Simulation summary

At the r2SCAN level, an N vacancy with added OH near the interface of Si3N4 on Si(001) (0.1 Å into the Si from interface 1) (remark: one site in one model; the passivant doesn't stay bonded at the defect; not checked against measurements) shows a binding energy (positive if bound) relative to a free OH radical, charge +1 before and after of 5.84 eV, a binding energy (positive if bound) relative to a free OH radical, charge 0 before and after of 6.85 eV, a binding energy (positive if bound) relative to a free OH radical, charge -1 before and after of 5.19 eV, a binding energy of OH (positive for bound) referenced to the free OH radical, EF at the valence-band maximum of Si of 6.75 eV, an OH-radical binding energy, positive if bound, Fermi level at the gap center of Si of 6.85 eV and an OH binding energy vs. the free radical, positive when bound, EF at the Si CBM of 6.65 eV.
According to HSE06 on r2SCAN geometries, an O atom (bonded to 3 Ga at 1.84 to 1.90 Å) (the lower in coupling of 2 such) in amorphous Ga2O3 (defect-free, quenched sample 6) (remark: such values missed their lab check; a learned potential made the glass) has a ¹⁷O C_Q of 4.86 MHz.
At the optB88-vdW//rev-vdW-DF2 level, Si2H6* → 2 SiH3* on Cl-precovered, Si-terminated TaSi2(10-12) (9.2 Cl nm⁻²) (A = 1.53 nm²) (remark: the same calculation in rev-vdW-DF2 missed its lab check on clean surfaces' barriers; the surface itself rearranges; the layer rearranges into a lower form than its reference; it may split as it lands; the layer has a lower arrangement that the search missed; counts from the reactant's rearranged layer; the top may be too high, as its layer is in a higher form than the reactant's; may include a further rebuilding of the surface; the layer is metastable; only an estimate, as no saddle converged) shows a reaction barrier measured from the adsorbed reactant of 2.93 eV.
According to r2SCAN+rVV10, a free-standing (101) film of 6 cation layers cut from tetragonal (P42/nmc) Hf0.5Zr0.5O2 (indexed on a 3.6 × 3.6 × 5.2 Å cell, Hf and Zr in alternate planes, with 2 H2O taken up on each face, doped with 1 Si for Hf per 45 Å² cell, dopants in the second cation layer at the face with the higher vacuum level before doping) (remark: not checked against measurements; sensitive to the arrangement of H; the k-mesh can miss a band edge) has a vacuum level minus VBM at the face whose vacuum level was higher before doping of 7.11 eV, an ionization energy of the face with the lower pre-doping vacuum level of 6.82 eV, an EA of the face with the higher vacuum level before doping of 2.48 eV, an electron affinity at the face with the lower pre-doping vacuum level of 2.19 eV and a calculated band gap Eg (counting any surface states) of 4.63 eV.
According to r2SCAN+rVV10, the etch step (*O)3SiF + HF(g) + H2O(g) → (*O)2SiF2 + *OH + H2O(g) (HF breaking the Si-O back bond, with H2O as the proton's relay) on amorphous SiO2 with a free OH density of 1.4 nm⁻² (Si site, starting coordination 1 F (1.58 Å) + 3 O (1.63, 1.63, 1.65 Å), rupture of the 1.65 Å bond, lateral cell area 1.45 nm²) (remark: one patch of a glass that a learned potential made; one site of one small amorphous model; the surface is metastable, as it has a lower form) has a change in zero-point energy on co-adsorption of the two molecules before they react of 0.19 eV.
According to r2SCAN+rVV10 on rev-vdW-DF2 geometries, an ordered monolayer of the thiol C12H26S (R-SH → RS* + ½ H2, R = dodecyl) on bare tetragonal W2N(001), of the β-Mo2N type (5.46 molecules per nm², 1 per cell) (remark: this kind of calculation missed its lab check; such changes were mostly too negative) has a work function difference (coated minus uncoated) of -0.77 eV.
At the HSE06 ΔSCF on r2SCAN+rVV10 geometries level, an O atom (bonded to Mo, and to La of the surface; one of 2 alike) of intact adsorbed MoO2Cl2 on bare hexagonal La2O3(0001) surface (surface coverage 0.83 nm⁻²) (remark: its lab check passed, but had no case like this; a little less sure, as it converged slowly) shows an O 1s core-level binding energy (CLBE, from the surface's pre-adsorption vacuum level, aligned to one measured peak) of 535.52 eV.
According to r2SCAN+rVV10, a single Co adatom on Cu(111) with Mg in a quarter of its top layer (remark: the added element's arrangement is assumed) has a nearest-neighbour distance to Cu at the saddle point for the most facile hop of 2.22 angstrom, an adatom height at the transition state of the easiest hop, relative to the clean surface's outermost atom of 1.35 angstrom, a Bader charge at the saddle point for the most favorable hop of -0.24 e and a magnitude of the adatom's Hirshfeld magnetic moment (spin only) at the easiest hop's transition state of 2.10 Bohr magnetons.